Computed values

hexagonal gallium nitride, N interstitial (Nᵢ), charge 0, spin 1/2, about Cs symmetry, nucleus: Ga with 4 N at 1.90 to 1.93 Å, 1.9 Å from the atom with the most spin; DD-PBE0 on HSE06 geometries (remark: the isotropic part lacks core polarization); Fermi contact term for ⁶⁹Ga: -70.7 MHz; Ga-69 dipolar hyperfine constant A_dip (A∥ = A_iso + 2A_dip): -3.21 MHz
β-gallium oxide (C2/m, monoclinic), N-on-O substitution (N(O)), charge 0, spin 1/2, on the O site with 3 Ga at a mean 1.87 Å, about Cs symmetry, nucleus: Ga with 6 O at 1.94 to 2.09 Å, 3.47 Å from the atom with the most spin; PBEsol on HSE06 geometries (remark: the isotropic part lacks core polarization); Fermi contact term for ⁶⁹Ga: -6.81 MHz; Ga-69 dipolar hyperfine constant A_dip (A∥ = A_iso + 2A_dip): 0.34 MHz